BiYO3 (Pnma, No. 62), hole carriers
functional: HSE06 + spin-orbit coupling
S (600 K, doping 1e+18 cm⁻³): 646 uV/K
S (600 K, doping 1e+19 cm⁻³): 448 uV/K
S (600 K, doping 1e+20 cm⁻³): 255 uV/K
S (600 K, doping 1e+21 cm⁻³): 102 uV/K

AgZnPO4 (P21/c), holes
functional: r2SCAN + spin-orbit coupling
remark: The holes are so heavy that they may hop rather than move in bands, which the calculation assumes
S (600 K, doping 1e+18 cm⁻³): 805 uV/K
S (600 K, doping 1e+19 cm⁻³): 606 uV/K
S (600 K, doping 1e+20 cm⁻³): 408 uV/K
S (600 K, doping 1e+21 cm⁻³): 208 uV/K

FeGeS (P21/c, No. 14), electrons as charge carriers
functional: r2SCAN + spin-orbit coupling
remark: The undoped crystal's own electrons and holes change the coefficient by 10 μV/K or more up to 10¹⁹ per cm³ at 600 K and up to 10²⁰ at 900 K, and the second set's often at heavier doping and lower temperature too. Those values hang on the gap, and on giving electrons and holes the same relaxation time. r2SCAN usually makes a gap too narrow
S (600 K, doping 1e+18 cm⁻³): -251 uV/K
S (600 K, doping 1e+19 cm⁻³): -421 uV/K
S (600 K, doping 1e+20 cm⁻³): -320 uV/K
S (600 K, doping 1e+21 cm⁻³): -141 uV/K

HgP2 (Pna21, No. 33), electrons as charge carriers
functional: r2SCAN + spin-orbit coupling
S (600 K, doping 1e+18 cm⁻³): -664 uV/K
S (600 K, doping 1e+19 cm⁻³): -467 uV/K
S (600 K, doping 1e+20 cm⁻³): -275 uV/K
S (600 K, doping 1e+21 cm⁻³): -115 uV/K

beta-moly disilicide (P6222, No. 180), hole carriers
functional: r2SCAN + spin-orbit coupling
remark: The undoped crystal's own electrons and holes change the coefficient by 10 μV/K or more up to 10¹⁹ per cm³ at 300 K, up to 10²⁰ at 600 K and up to 10²⁰ at 900 K, and the second set's often at heavier doping and lower temperature too. Those values hang on the gap, and on giving electrons and holes the same relaxation time. HSE06 gives these bands a gap of 0.54 eV
S (600 K, doping 1e+18 cm⁻³): 11 uV/K
S (600 K, doping 1e+19 cm⁻³): 82 uV/K
S (600 K, doping 1e+20 cm⁻³): 191 uV/K
S (600 K, doping 1e+21 cm⁻³): 80 uV/K

Sn2BaO3 (C2/c, No. 15), hole carriers
functional: HSE06 + spin-orbit coupling
S (600 K, doping 1e+18 cm⁻³): 616 uV/K
S (600 K, doping 1e+19 cm⁻³): 418 uV/K
S (600 K, doping 1e+20 cm⁻³): 223 uV/K
S (600 K, doping 1e+21 cm⁻³): 65 uV/K

Ca2Nb2O7 (C2/m), electrons
functional: r2SCAN + spin-orbit coupling
S (600 K, doping 1e+18 cm⁻³): -782 uV/K
S (600 K, doping 1e+19 cm⁻³): -583 uV/K
S (600 K, doping 1e+20 cm⁻³): -385 uV/K
S (600 K, doping 1e+21 cm⁻³): -183 uV/K

Cd2GeSiAs4 (I-4), electrons
functional: HSE06 + spin-orbit coupling
S (600 K, doping 1e+18 cm⁻³): -256 uV/K
S (600 K, doping 1e+19 cm⁻³): -110 uV/K
S (600 K, doping 1e+20 cm⁻³): -89 uV/K

CaTiWO6 (P-31c), holes
functional: HSE06 + spin-orbit coupling
S (600 K, doping 1e+18 cm⁻³): 810 uV/K
S (600 K, doping 1e+19 cm⁻³): 612 uV/K
S (600 K, doping 1e+20 cm⁻³): 414 uV/K
S (600 K, doping 1e+21 cm⁻³): 219 uV/K

ZnCd4Te5 (R3m, No. 160), electrons as charge carriers
functional: HSE06 + spin-orbit coupling
S (600 K, doping 1e+18 cm⁻³): -301 uV/K
S (600 K, doping 1e+19 cm⁻³): -130 uV/K
S (600 K, doping 1e+20 cm⁻³): -37 uV/K

AgCaAsO4 (Cmcm, No. 63), electrons as charge carriers
functional: HSE06 + spin-orbit coupling
S (600 K, doping 1e+18 cm⁻³): -462 uV/K
S (600 K, doping 1e+19 cm⁻³): -268 uV/K
S (600 K, doping 1e+20 cm⁻³): -103 uV/K

ZnCu2SiSe3S (Cm, No. 8), electrons as charge carriers
functional: HSE06 + spin-orbit coupling
S (600 K, doping 1e+18 cm⁻³): -365 uV/K
S (600 K, doping 1e+19 cm⁻³): -181 uV/K
S (600 K, doping 1e+20 cm⁻³): -90 uV/K

TaLi7O6 (R3, No. 146), hole carriers
functional: HSE06 + spin-orbit coupling
S (600 K, doping 1e+18 cm⁻³): 733 uV/K
S (600 K, doping 1e+19 cm⁻³): 536 uV/K
S (600 K, doping 1e+20 cm⁻³): 342 uV/K
S (600 K, doping 1e+21 cm⁻³): 177 uV/K

Ag2MgInF7 (Imma), holes
functional: HSE06 + spin-orbit coupling
remark: The holes are so heavy that they may hop rather than move in bands, which the calculation assumes
S (600 K, doping 1e+18 cm⁻³): 861 uV/K
S (600 K, doping 1e+19 cm⁻³): 663 uV/K
S (600 K, doping 1e+20 cm⁻³): 464 uV/K
S (600 K, doping 1e+21 cm⁻³): 263 uV/K

ZrCaTeO6 (P-31c, No. 163), electrons as charge carriers
functional: HSE06 + spin-orbit coupling
S (600 K, doping 1e+18 cm⁻³): -637 uV/K
S (600 K, doping 1e+19 cm⁻³): -440 uV/K
S (600 K, doping 1e+20 cm⁻³): -248 uV/K
S (600 K, doping 1e+21 cm⁻³): -78 uV/K

SnLi2Se3 (Cc, No. 9), hole carriers
functional: r2SCAN + spin-orbit coupling
S (600 K, doping 1e+18 cm⁻³): 623 uV/K
S (600 K, doping 1e+19 cm⁻³): 426 uV/K
S (600 K, doping 1e+20 cm⁻³): 238 uV/K
S (600 K, doping 1e+21 cm⁻³): 95 uV/K

trisodium orthoborate (P21/c, No. 14), hole carriers
functional: r2SCAN + spin-orbit coupling
remark: The holes are so heavy that they may hop rather than move in bands, which the calculation assumes
S (600 K, doping 1e+18 cm⁻³): 838 uV/K
S (600 K, doping 1e+19 cm⁻³): 640 uV/K
S (600 K, doping 1e+20 cm⁻³): 442 uV/K
S (600 K, doping 1e+21 cm⁻³): 244 uV/K

La3Ge3Cl2 (C2/m, No. 12), electrons as charge carriers
functional: r2SCAN + spin-orbit coupling
remark: The undoped crystal's own electrons and holes change the coefficient by 10 μV/K or more up to 10²¹ per cm³ at 300 K, up to 10²¹ at 600 K and up to 10²¹ at 900 K, and the second set's often at heavier doping and lower temperature too. Those values hang on the overlap, and on giving electrons and holes the same relaxation time. r2SCAN can close a real gap. HSE06 gives these bands no gap
S (600 K, doping 1e+18 cm⁻³): -20 uV/K
S (600 K, doping 1e+19 cm⁻³): -20 uV/K
S (600 K, doping 1e+20 cm⁻³): -20 uV/K
S (600 K, doping 1e+21 cm⁻³): -16 uV/K

AuSbTe (C2/c, No. 15), hole carriers
functional: HSE06 + spin-orbit coupling
S (600 K, doping 1e+18 cm⁻³): 22 uV/K
S (600 K, doping 1e+19 cm⁻³): 365 uV/K
S (600 K, doping 1e+20 cm⁻³): 265 uV/K
S (600 K, doping 1e+21 cm⁻³): 93 uV/K

ZrCuKS3 (Cmcm, No. 63), electrons as charge carriers
functional: HSE06 + spin-orbit coupling
S (600 K, doping 1e+18 cm⁻³): -689 uV/K
S (600 K, doping 1e+19 cm⁻³): -491 uV/K
S (600 K, doping 1e+20 cm⁻³): -294 uV/K
S (600 K, doping 1e+21 cm⁻³): -104 uV/K

rock salt stannous sulfide, hole carriers
functional: HSE06 + spin-orbit coupling
S (600 K, doping 1e+18 cm⁻³): -16 uV/K
S (600 K, doping 1e+19 cm⁻³): 58 uV/K
S (600 K, doping 1e+20 cm⁻³): 115 uV/K
S (600 K, doping 1e+21 cm⁻³): 57 uV/K

bismuth indate (Pnma, No. 62), electrons as charge carriers
functional: r2SCAN + spin-orbit coupling
S (600 K, doping 1e+18 cm⁻³): -661 uV/K
S (600 K, doping 1e+19 cm⁻³): -464 uV/K
S (600 K, doping 1e+20 cm⁻³): -274 uV/K
S (600 K, doping 1e+21 cm⁻³): -116 uV/K

In2BiS4 (Imma, No. 74), electrons as charge carriers
functional: HSE06 + spin-orbit coupling
S (600 K, doping 1e+18 cm⁻³): -8 uV/K
S (600 K, doping 1e+19 cm⁻³): -8 uV/K
S (600 K, doping 1e+20 cm⁻³): -8 uV/K
S (600 K, doping 1e+21 cm⁻³): -6 uV/K

lead zirconate titanate 50/50 (Cm, No. 8), hole carriers
functional: HSE06 + spin-orbit coupling
S (600 K, doping 1e+18 cm⁻³): 544 uV/K
S (600 K, doping 1e+19 cm⁻³): 348 uV/K
S (600 K, doping 1e+20 cm⁻³): 175 uV/K
S (600 K, doping 1e+21 cm⁻³): 97 uV/K

Ga2AuAgTe4 (I-4, No. 82), hole carriers
functional: HSE06 + spin-orbit coupling
S (600 K, doping 1e+18 cm⁻³): 493 uV/K
S (600 K, doping 1e+19 cm⁻³): 306 uV/K
S (600 K, doping 1e+20 cm⁻³): 149 uV/K
S (600 K, doping 1e+21 cm⁻³): 57 uV/K

ScRhTe (F-43m), holes
functional: HSE06 + spin-orbit coupling
S (600 K, doping 1e+18 cm⁻³): 498 uV/K
S (600 K, doping 1e+19 cm⁻³): 304 uV/K
S (600 K, doping 1e+20 cm⁻³): 140 uV/K
S (600 K, doping 1e+21 cm⁻³): 56 uV/K

baria (P63/mmc, No. 194), electrons as charge carriers
functional: HSE06 + spin-orbit coupling
S (600 K, doping 1e+18 cm⁻³): -492 uV/K
S (600 K, doping 1e+19 cm⁻³): -299 uV/K
S (600 K, doping 1e+20 cm⁻³): -149 uV/K
S (600 K, doping 1e+21 cm⁻³): -67 uV/K

barium yttrium niobate (I4/m, No. 87), electrons as charge carriers
functional: r2SCAN + spin-orbit coupling
S (600 K, doping 1e+18 cm⁻³): -737 uV/K
S (600 K, doping 1e+19 cm⁻³): -538 uV/K
S (600 K, doping 1e+20 cm⁻³): -341 uV/K
S (600 K, doping 1e+21 cm⁻³): -149 uV/K

Bi2O2S (Pnnm), electrons
functional: r2SCAN + spin-orbit coupling
remark: The undoped crystal's own electrons and holes change the coefficient by 10 μV/K or more up to 10¹⁸ per cm³ at 900 K, and the second set's often at heavier doping and lower temperature too. Those values hang on the gap, and on giving electrons and holes the same relaxation time. r2SCAN usually makes a gap too narrow. HSE06 gives these bands a gap of 1.25 eV
S (600 K, doping 1e+18 cm⁻³): -408 uV/K
S (600 K, doping 1e+19 cm⁻³): -219 uV/K
S (600 K, doping 1e+20 cm⁻³): -82 uV/K

BeCdTe2 (I-42d, No. 122), hole carriers
functional: HSE06 + spin-orbit coupling
S (600 K, doping 1e+18 cm⁻³): 553 uV/K
S (600 K, doping 1e+19 cm⁻³): 356 uV/K
S (600 K, doping 1e+20 cm⁻³): 175 uV/K
S (600 K, doping 1e+21 cm⁻³): 60 uV/K

HfTi2N4 (Cmcm), electrons
functional: r2SCAN + spin-orbit coupling
remark: The undoped crystal's own electrons and holes change the coefficient by 10 μV/K or more up to 10²⁰ per cm³ at 300 K, up to 10²⁰ at 600 K and up to 10²¹ at 900 K, and the second set's often at heavier doping and lower temperature too. Those values, of which some even have their sign reversed, hang on the overlap, and on giving electrons and holes the same relaxation time. r2SCAN can close a real gap. HSE06 gives these bands no gap
S (600 K, doping 1e+18 cm⁻³): 2 uV/K
S (600 K, doping 1e+19 cm⁻³): 2 uV/K
S (600 K, doping 1e+20 cm⁻³): -1 uV/K
S (600 K, doping 1e+21 cm⁻³): -34 uV/K

Nb2Bi4O11 (P-1, No. 2), electrons as charge carriers
functional: HSE06 + spin-orbit coupling
S (600 K, doping 1e+18 cm⁻³): -686 uV/K
S (600 K, doping 1e+19 cm⁻³): -487 uV/K
S (600 K, doping 1e+20 cm⁻³): -289 uV/K
S (600 K, doping 1e+21 cm⁻³): -90 uV/K